{"formula": "Hf3IrCu2", "sg": "#164", "xc": "r²SCAN", "magnetic moment per atom [Bohr magnetons per atom]": 0.0}
{"formula": "BaIn2P2", "sg": "#11", "xc": "r²SCAN", "κ_lat along the a axis at room temperature from the phonon Boltzmann equation in r2SCAN [W/(m·K)]": 2.41, "κ_lat,b (300 K, BTE, r2SCAN) [W/(m·K)]": 4.41, "phonon thermal conductivity along the c axis at room temperature from r2SCAN Boltzmann transport calculations [W/(m·K)]": 1.62, "r2SCAN BTE mean free path Λ50 at 50% thermal conductivity accumulation at room temperature [nm]": 31.3, "isotopically pure average lattice thermal conductivity at room temperature (r2SCAN, BTE) [W/(m·K)]": 2.81, "r2SCAN BTE 4ph share of heat-carrying phonon scattering at room temperature [%]": 9.2}
{"formula": "TbNiGe", "sg": "#62", "xc": "r²SCAN", "plasma energy ħω_p (r2SCAN) [eV]": 3.52, "electron momentum relaxation time at room temperature (Drude model) [fs]": 8.3, "temperature coefficient of the phonon-limited resistivity at room temperature [% per K]": 0.352, "electrical resistivity anisotropy ratio (max/min)": 1.86, "phonon-limited resistivity along the most conductive direction at room temperature [μΩ·cm]": 33.90}
{"formula": "LaRu2C2", "sg": "#70", "xc": "r²SCAN", "r2SCAN electron-phonon resistivity at room temperature in the lowest-resistivity direction, including any SOC correction [μΩ·cm]": 52.17}
{"formula": "Mg2PtSi", "sg": "P63/mmc", "xc": "the Boltzmann equation for a metal (on r2SCAN's electron-phonon coupling, with PBEsol's spin-orbit correction)", "electron λ_mfp (300 K, r2SCAN, any SOC correction applied) [nm]": 16.1, "phonon-limited electrical resistivity at room temperature (r2SCAN, including any spin-orbit correction) [μΩ·cm]": 13.66, "r2SCAN resistivity of a square wire of width 8 nm at room temperature, including any spin-orbit correction [μΩ·cm]": 21.1, "electron Drude lifetime τD at room temperature from r2SCAN, with spin–orbit correction if any [fs]": 19.1, "electrical resistivity anisotropy ratio (max/min)": 10.23, "phonon-limited resistivity along the most conductive direction at room temperature [μΩ·cm]": 9.55}
{"formula": "Sr3Ga4O9", "sg": "#2", "xc": "r2SCAN0", "ΔHf [eV per atom]": -2.6}
{"formula": "V5C2", "sg": "#15", "case": "(20-1) face", "xc": "r²SCAN", "work function [eV]": 4.3}
{"formula": "Cd3ZnSe4", "sg": "P-43m", "xc": "HSE06", "birefringence at 193 nm from the HSE06 band structure": 0.000, "index of refraction at λ = 193 nm (HSE06)": 2.58}